Relaxed structures from a DFT study of these cases:
- the Mn-N pair (Mn on Cu's site and interstitial N) in CuAl2 (I4/mcm); θ phase structure, 96-site supercell
- Mn on Cu's site in CuAl2 (I4/mcm); θ phase structure, 96-site supercell
- interstitial N in CuAl2 (I4/mcm); θ phase structure, 96-site supercell

They can include metastable forms, forms that only their symmetry keeps from distorting, and reference structures, such as a clean host or a free molecule. Many lattices were held, and may come from another functional. Learned potentials proposed many of the starting structures, and made any amorphous part.

A supercell with Mn in place of Cu and interstitial N (64 Al, 31 Cu, 1 Mn and 1 N atoms, net moment 3.1 μB), relaxed in r2SCAN:
97
Lattice="0 -11.9845 0 11.9845 0 0 -5.9923 -5.9923 9.5887" pbc="T T T"
Al 0.958 -9.941 0.005
Al 11.037 -8.027 0.006
Al 6.933 -3.951 0.006
Al 11.025 -2.036 0.01
Al 8.022 -0.95 0
Cu 0.014 -11.983 1.211
Cu 5.965 -11.956 1.189
Cu 3.003 -9 1.191
Cu 8.986 -8.979 1.194
Cu 0.024 -5.984 1.212
Cu 5.979 -6.019 1.186
Cu 2.968 -3.004 1.207
Mn 8.978 -2.99 1.203
Al 9.86 -12.854 2.342
Al 3.963 -12.932 2.405
Al 2.052 -11.013 2.405
Al 7.98 -10.968 2.402
Al -0.967 -9.915 2.386
Al 5.04 -9.927 2.388
Al 0.976 -8.06 2.379
Al 6.942 -8.036 2.391
Al 4 -7.009 2.391
Al 9.943 -6.963 2.412
Al 2.134 -5.132 2.352
Al 8.014 -5.046 2.387
Al -1.051 -4.026 2.429
Al 5.054 -3.973 2.379
Al 6.917 -2.01 2.367
Al 1.067 -1.928 2.457
Cu 5.999 -11.972 3.594
Cu -0.001 -11.898 3.596
Cu 3.005 -8.987 3.6
Cu 8.979 -8.985 3.603
Cu -0.011 -6.079 3.593
Cu 5.991 -5.99 3.592
N 0.021 -3.004 3.609
Cu 3.099 -2.994 3.598
Cu 8.897 -2.995 3.611
Al 5.083 -14.013 4.81
Al -1.051 -13.935 4.757
Al 8.019 -12.934 4.809
Al -2.05 -11.031 4.785
Al 4.008 -10.978 4.787
Al 0.964 -9.92 4.802
Al 6.93 -9.928 4.812
Al -0.959 -8.065 4.821
Al 5.047 -8.037 4.789
Al 2.04 -6.951 4.778
Al 7.98 -6.991 4.796
Al 3.951 -5.056 4.798
Al 1.073 -4.058 4.765
Al 6.927 -3.973 4.834
Al 2.139 -12.841 4.852
Al -2.131 -5.126 4.86
Cu -2.974 -14.989 5.99
Cu 2.992 -14.97 5.983
Cu 0.004 -12.013 5.98
Cu 5.999 -11.979 6.003
Cu -3.003 -8.997 5.999
Cu 2.998 -8.978 5.996
Cu -0.009 -5.969 5.982
Cu 5.985 -6.002 6.002
Al -0.942 -15.931 7.208
Al 5.053 -15.926 7.18
Al 0.952 -14.039 7.193
Al 6.947 -14.029 7.203
Al -2.056 -12.923 7.22
Al 3.955 -12.928 7.206
Al -3.949 -11.037 7.181
Al 2.032 -11.025 7.183
Al 5.034 -9.952 7.193
Al -0.943 -9.948 7.187
Al 0.944 -8.031 7.168
Al 6.94 -8.035 7.212
Al -2.052 -6.944 7.19
Al 3.957 -6.949 7.174
Al 2.06 -5.059 7.22
Al -3.96 -5.043 7.215
Cu -2.996 -14.984 8.382
Cu 3.007 -14.98 8.382
Cu 0.005 -11.988 8.382
Cu 5.989 -11.981 8.4
Cu -2.996 -8.993 8.388
Cu 2.992 -8.989 8.375
Cu -0.002 -6.003 8.384
Cu 5.982 -5.994 8.4
Al -2.044 -17.016 9.586
Al 3.959 -17.006 9.576
Al 0.967 -15.944 9.569
Al -0.962 -14.03 9.569
Al -3.95 -12.954 9.585
Al 2.03 -12.956 9.578
Al -2.039 -11.031 9.572
Al 3.937 -11.042 9.585
Al -5.033 -9.948 9.57
Al -0.973 -8.032 9.581
Al -3.943 -6.94 9.566

A supercell with Mn in place of Cu and interstitial N (64 Al, 31 Cu, 1 Mn and 1 N atoms, net moment 3.2 μB), relaxed in r2SCAN:
97
Lattice="0 -11.9845 0 11.9845 0 0 -5.9923 -5.9923 9.5887" pbc="T T T"
Al 3.942 -11.03 0.01
Al 0.946 -9.921 0.022
Al 6.958 -9.944 0.001
Al 5.032 -8.033 0.007
Al 8.024 -6.958 0.009
Al 9.951 -5.035 0.024
Al 0.967 -3.965 0.001
Al 6.946 -3.963 0.006
Al 5.039 -2.05 0.012
Al 11.035 -2.028 0.013
Al 2.041 -0.96 0.012
Cu 0.021 -11.964 1.196
Cu 5.975 -11.961 1.192
Cu 3 -8.989 1.195
Cu 8.992 -8.989 1.203
Cu 0.021 -6.011 1.203
Cu 5.97 -6.01 1.205
Cu 2.995 -3.003 1.195
Mn 8.984 -2.966 1.191
Al 3.961 -12.949 2.388
Al 9.951 -12.931 2.404
Al 2.046 -11.023 2.386
Al 8.032 -11.016 2.412
Al -0.955 -9.951 2.396
Al 5.029 -9.942 2.402
Al 0.965 -8.036 2.392
Al 6.935 -8.046 2.382
Al 3.95 -6.947 2.404
Al 9.94 -6.949 2.395
Al 2.039 -5.043 2.41
Al 8.032 -5.033 2.371
Al 5.021 -3.96 2.402
Al -0.947 -3.941 2.367
Al 0.971 -2.035 2.412
Al 6.937 -2.028 2.385
Cu 0.005 -12.004 3.589
Cu 5.997 -11.975 3.585
Cu 3.005 -8.994 3.589
Cu 8.998 -8.965 3.61
Cu -0.033 -5.997 3.6
Cu 6.021 -5.978 3.604
Cu 2.989 -2.992 3.595
Cu 8.978 -3.019 3.622
Al -0.95 -14.016 4.82
Al 4.993 -13.975 4.784
Al 2.053 -12.924 4.792
Al 8.012 -12.916 4.793
Al -2.033 -11.069 4.768
Al 3.944 -11.043 4.767
Al 1.004 -10 4.774
Al 6.93 -9.944 4.805
Al -0.852 -8.129 4.75
Al 5.033 -8.032 4.785
Al 2.064 -6.954 4.757
Al 7.933 -7.046 4.843
Al 3.919 -5.034 4.782
Al 0.958 -3.943 4.791
Al 6.856 -3.864 4.764
Al -1.938 -4.935 4.856
Cu 2.995 -14.97 5.994
Cu -2.998 -14.892 6
Cu 0 -11.981 5.995
Cu 5.981 -11.987 5.993
Cu -2.995 -9.09 5.992
Cu 2.995 -8.998 5.984
N -2.993 -5.998 6.008
Cu 0.098 -5.985 5.988
Cu 5.902 -5.991 5.992
Al -1.929 -7.062 7.143
Al 5.041 -15.921 7.179
Al 0.998 -13.975 7.191
Al 6.939 -14.014 7.202
Al -2.026 -12.916 7.228
Al 3.942 -12.922 7.204
Al -3.959 -11.07 7.205
Al 2.04 -11.038 7.181
Al 4.979 -10.004 7.177
Al -0.942 -9.949 7.195
Al 6.845 -8.127 7.247
Al 0.962 -8.032 7.164
Al 3.93 -6.959 7.193
Al 2.072 -5.032 7.216
Al -4.055 -4.941 7.158
Al -0.859 -15.846 7.254
Cu -2.989 -15.006 8.381
Cu 3.007 -14.97 8.391
Cu 0.009 -11.973 8.402
Cu 5.985 -11.983 8.4
Cu -3.007 -8.973 8.376
Cu 2.984 -8.991 8.371
Cu -0.023 -5.99 8.378
Cu 6.01 -5.999 8.383
Al 3.964 -17.014 9.571
Al 5.033 -14.017 9.582
Al -3.942 -12.951 9.582
Al -2.047 -11.03 9.581
Al 2.027 -6.923 9.578

A supercell with Mn in place of Cu and interstitial N (64 Al, 31 Cu, 1 Mn and 1 N atoms, net moment 3.2 μB), relaxed in r2SCAN:
97
Lattice="0 -11.9845 0 11.9845 0 0 -5.9923 -5.9923 9.5887" pbc="T T T"
Al 3.941 -11.019 0.005
Al 9.949 -5.058 0.016
Al 7.036 -4.1 0.016
Al 4.957 -1.942 0.052
Cu 0.019 -11.957 1.196
Cu 5.974 -11.867 1.205
Cu 2.986 -8.988 1.199
Cu 9 -8.988 1.199
Cu 5.974 -6.109 1.193
Cu 0.019 -6.02 1.201
Cu 2.924 -2.996 1.199
N 6.046 -2.996 1.199
Mn 9.027 -2.996 1.199
Al 4.957 -4.051 2.345
Al 9.949 -12.919 2.381
Al 3.862 -12.841 2.445
Al 1.992 -10.97 2.403
Al 8.028 -10.999 2.408
Al -0.948 -9.936 2.412
Al 5.015 -9.904 2.42
Al 6.967 -8.056 2.423
Al 0.952 -8.045 2.41
Al 3.941 -6.957 2.392
Al 10.005 -7.012 2.413
Al 8.13 -5.137 2.429
Al 2.034 -5.044 2.399
Al -0.937 -3.975 2.411
Al 0.936 -2.027 2.418
Al 7.036 -1.892 2.381
Cu -0.011 -11.988 3.596
Cu 5.985 -11.992 3.595
Cu 2.99 -8.975 3.604
Cu 8.994 -8.994 3.611
Cu 0.003 -5.994 3.604
Cu 6.008 -5.965 3.581
Cu 3.028 -2.987 3.584
Cu 8.96 -2.997 3.608
Al -0.96 -14.029 4.798
Al 5.048 -14.026 4.805
Al 2.045 -12.929 4.798
Al 8.048 -12.915 4.849
Al -2.036 -11.028 4.786
Al 3.951 -11.023 4.788
Al 0.951 -9.948 4.792
Al 6.932 -9.932 4.805
Al -0.95 -8.033 4.819
Al 5.047 -8.027 4.771
Al 2.038 -6.941 4.778
Al 8.04 -6.944 4.799
Al 3.94 -5.057 4.809
Al -2.032 -5.036 4.819
Al 6.943 -3.952 4.818
Al 0.95 -3.942 4.782
Cu -2.994 -14.985 5.997
Cu 2.994 -14.98 5.981
Cu -0.005 -11.988 5.991
Cu 5.987 -11.981 5.995
Cu -2.998 -8.989 6.004
Cu 2.998 -8.985 5.989
Cu 0.007 -5.986 6.001
Cu 5.999 -5.998 5.985
Al 2.055 -11.054 7.136
Al -0.945 -15.942 7.215
Al 5.042 -15.936 7.167
Al 0.94 -14.037 7.181
Al 6.944 -14.021 7.194
Al -2.041 -12.947 7.198
Al 3.956 -12.941 7.2
Al -3.947 -11.04 7.187
Al -0.944 -9.943 7.181
Al 5.033 -9.94 7.188
Al 0.951 -8.033 7.168
Al 6.942 -8.042 7.204
Al -2.052 -6.928 7.177
Al 3.96 -6.948 7.167
Al -3.954 -5.043 7.208
Al 2.048 -5.041 7.187
Cu -3.003 -14.994 8.382
Cu 3.001 -14.975 8.375
Cu -0.007 -11.977 8.391
Cu 5.981 -11.981 8.39
Cu -2.965 -8.998 8.402
Cu 2.968 -8.987 8.378
Cu 0.015 -6.02 8.405
Cu 5.995 -5.991 8.382
Al -2.13 -11.128 9.541
Al 4.012 -16.957 9.573
Al -5.04 -15.924 9.576
Al 0.974 -15.913 9.563
Al -0.977 -14.065 9.566
Al 5.044 -14.033 9.574
Al -4 -12.999 9.583
Al 2.036 -12.97 9.578
Al -5.056 -9.957 9.568
Al 5.055 -8.009 9.575
Al -3.958 -6.941 9.587
Al 2.137 -6.848 9.556
